Simulation summary

Within vdW-DF-C09, the point defect K_{Sr} in rhombohedral Sr2Pt3Sn intermetallic in R-3m, No. 166 (1 in 8) is found to have a DOS within ~0.4 eV of EF of 0.433 states/eV per atom.
Within HSE12s, Bi substituting for S (site 4 of 4) in TaWS4 in R3m (1 in 16) is found to have a DOS within ~0.4 eV of EF of 0.185 states/eV per atom.
The neutral point defect V_{C} (next to 6 Ti) in trigonal titanium tantalum aluminum carbide (Ti5TaAl2C4) in P-3m1, No. 164 (48-atom cell) was studied in r²SCAN+SOC, where its DOS within ~0.4 eV of EF equals 0.370 states/eV per atom.
The point defect Sn_{Si} (site 2 of 2) in orthorhombic calcium silver silicide (Ca2AgSi3) in Fmmm, No. 69 (1 in 12) was studied in r²SCAN+SOC, where its DOS within ~0.4 eV of EF equals 0.200 states/eV per atom.
The point defect Cd_{Au} in orthorhombic Ba2AuZn3 intermetallic in Fmmm, No. 69 (1 in 4) was studied in HSEsol (remark: doubtful: it relaxed to a cell whose proportions differ from the given one's by over 8%), where its DOS within ~0.4 eV of EF equals 0.606 states/eV per atom.
The neutral point defect V_{Sn} (4-fold site) in tetragonal LaPdAgSn2 intermetallic in P4/nmm, No. 129 (30-atom cell) was studied in MGGAC, where its DOS within ~0.4 eV of EF equals 0.452 states/eV per atom.
Mn2CoGe in P4/mmm was studied in r²SCAN, where its DOS within ~0.4 eV of EF equals 0.618 states/eV per atom, its spin polarisation near the Fermi level equals -27.49 % and its largest atomic spin magnetic moment equals 2.862 μ_B.
Within HSE06, Ni substituting for Rh in Rh2Pd in I4/mmm (1 in 18) (remark: doubtful: the cells may be in different spin or electronic states, so their differences needn't come from the stated change) is found to have a DOS within ~0.4 eV of EF of 0.562 states/eV per atom.
Within optB88-vdW, the neutral point defect Pt_{Ni} (next to 4 Co, 4 Ni and 4 Pt) in tetragonal Co3Pt2Ni3 intermetallic in P-4m2, No. 115 (32-atom cell) is found to have a DOS within ~0.4 eV of EF of 1.285 states/eV per atom, a spin polarisation near the Fermi level of -52.96 %, a net spin magnetisation per cell of 31.05 μ_B and a largest atomic spin magnetic moment of 1.796 μ_B.
The point defect Mn_{Cr} in tetragonal Nb6MoCr intermetallic in I4/mmm, No. 139 (1 in 4) was studied in GGA-PBEsol, where its DOS within ~0.4 eV of EF equals 1.070 states/eV per atom.
Within HSE06, the point defect Zn_{Ge} (site 1 of 2) in tetragonal strontium lanthanum ruthenium germanide (SrLaRu2Ge2) in P4mm, No. 99 (1 in 8) is found to have a DOS within ~0.4 eV of EF of 0.466 states/eV per atom.
The point defect Mo_{Ir} in hexagonal IrAl3 intermetallic in P63/mmc, No. 194 (12.5% Mo) was studied in r²SCAN+SOC, where its DOS within ~0.4 eV of EF equals 0.152 states/eV per atom.
orthorhombic Mg4YCu intermetallic in Cmmm, No. 65 was studied in r²SCAN+SOC, where its DOS within ~0.4 eV of EF equals 0.498 states/eV per atom.
Within LDA, tetragonal ScCo4Al8 intermetallic in I4/mmm, No. 139 is found to have a DOS within ~0.4 eV of EF of 0.706 states/eV per atom.
Within OFR2, Ti substituting for Nb in Nb6MoRu in Pm-3 (1 in 24) is found to have a DOS within ~0.4 eV of EF of 1.026 states/eV per atom.
hexagonal pentaniobium trisilicide was studied in GGA-PBEsol, where its DOS within ~0.4 eV of EF equals 0.705 states/eV per atom.
Y5AgZn2 in Fmmm was studied in HSE06, where its DOS within ~0.4 eV of EF equals 0.829 states/eV per atom.
Within GGA-PBEsol, the point defect La_{Pu} in hexagonal plutonium trichloride (PuCl3) in P63/m, No. 176 (1 in 6) (remark: doubtful) is found to have a DOS within ~0.4 eV of EF of 1.456 states/eV per atom and a spin polarisation near the Fermi level of 100 %.
Within r²SCAN, a neutral Al vacancy (next to 9 Al and 3 Ga) in Ag3Ga2Al6 in R-3m (44-atom cell) is found to have a DOS within ~0.4 eV of EF of 0.317 states/eV per atom.
A free-standing 2D crystal of Ge9S9AsSe8 (close pair) was studied in HSE06, where its DOS within ~0.4 eV of EF equals 0.001 states/eV per atom.
Within GGA-PBEsol, Ni substituting for Pd (next to 4 Hf and 8 Pd) in HfPd6Al in P4/mmm (1 in 24) is found to have a DOS within ~0.4 eV of EF of 0.498 states/eV per atom.
Within r²SCAN, the neutral point defect V_{Mg} (next to 2 Ga and 10 Mg) in hexagonal Mg14CrGa intermetallic in P-6m2, No. 187 (32-atom cell) is found to have a DOS within ~0.4 eV of EF of 0.371 states/eV per atom, a spin polarisation near the Fermi level of -4.99 % and a largest atomic spin magnetic moment of 4.211 μ_B.
orthorhombic La2In3Al intermetallic in Fmmm, No. 69 was studied in HSE06, where its DOS within ~0.4 eV of EF equals 0.427 states/eV per atom.
Within GGA-PBEsol, tetragonal Pd8TeS in P-4, No. 81 is found to have a DOS within ~0.4 eV of EF of 0.525 states/eV per atom, a Voigt–Reuss–Hill shear modulus of 42.66 GPa, a Hill Young's modulus EH of 118.0 GPa, an ω_max(Γ) of the simulation cell of 290.1 cm^-1, a mixing energy relative to Pd4S and Pd4Te in the P-421c structure of 2.312 meV per atom and a Voigt-Reuss-Hill Poisson ratio ν_VRH of 0.382.